## V2NbO6 (space group No. 63)
r2SCAN+U results
V/N: 14.0 Å^3/atom